Calculations on Hf2BBi (space group P63/mmc) with r2SCAN yield a mass density of 12.46 g/cm3, a signed distance to the hull of all other phases (positive above) of -21 meV/atom, a crystal binding energy relative to isolated atoms of 5.86 eV/atom and a density of states at the Fermi level of 0.47 per eV per atom.
With r2SCAN, we obtain for Pb3O2(CO3) (space group Pnma) a mass density of 8.07 g/cm3, a signed distance to the hull of all other phases (positive above) of 13 meV/atom and a crystal binding energy relative to isolated atoms of 4.75 eV/atom.
Calculations on Ta2Ni3S8 (space group Pbam, orthorhombic) with r2SCAN yield a mass density of 5.37 g/cm3, a signed distance to the hull of all other phases (positive above) of -33 meV/atom and a crystal binding energy relative to isolated atoms of 4.99 eV/atom.
With r2SCAN, we obtain for LiRh2Al (space group Fm-3m) a mass density of 7.87 g/cm3, a signed distance to the hull of all other phases (positive above) of 29 meV/atom, a crystal binding energy relative to isolated atoms of 4.70 eV/atom and a density of states at the Fermi level of 0.49 per eV per atom.
With r2SCAN, we obtain for Cu3PSe4 (space group Pmn21) a mass density of 5.47 g/cm3, a signed distance to the hull of all other phases (positive above) of -23 meV/atom and a crystal binding energy relative to isolated atoms of 3.35 eV/atom.
Calculations on LiMg2Sn2 (space group I4/mmm, tetragonal) with r2SCAN yield a mass density of 4.23 g/cm3, a crystal binding energy relative to isolated atoms of 2.46 eV/atom and a density of states at the Fermi level of 0.285 per eV per atom.
Calculations on LuPdZn (space group P-62m, hexagonal) with r2SCAN yield a mass density of 10.35 g/cm3, a signed distance to the hull of all other phases (positive above) of 15 meV/atom, a crystal binding energy relative to isolated atoms of 4.05 eV/atom and a density of states at the Fermi level of 0.68 per eV per atom.
With r2SCAN, we obtain for aluminum tetraoxycarbide (Al4CO4) (space group I-4, tetragonal) a mass density of 2.91 g/cm3, a signed distance to the hull of all other phases (positive above) of 73 meV/atom and a crystal binding energy relative to isolated atoms of 6.14 eV/atom.
With r2SCAN, we obtain for LaRuGeO (space group P4/nmm) a mass density of 7.32 g/cm3, a signed distance to the hull of all other phases (positive above) of 43 meV/atom, a crystal binding energy relative to isolated atoms of 6.08 eV/atom and a density of states at the Fermi level of 0.40 per eV per atom.
Calculations on NaVWO6 (space group P1) with r2SCAN yield a mass density of 5.42 g/cm3, a signed distance to the hull of all other phases (positive above) of 58 meV/atom and a crystal binding energy relative to isolated atoms of 5.78 eV/atom.
With r2SCAN+rVV10, we obtain for Bi2SnTe2 (space group P-3m1, trigonal) a mass density of 7.80 g/cm3, a signed distance to the hull of all other phases (positive above) of 3 meV/atom, a crystal binding energy relative to isolated atoms of 2.92 eV/atom and a density of states at the Fermi level of 0.02 per eV per atom.
Calculations on HfTiCl4 (space group P1, triclinic) with r2SCAN+D4 yield a mass density of 4.55 g/cm3 and a signed distance to the hull of all other phases (positive above) of 52 meV/atom.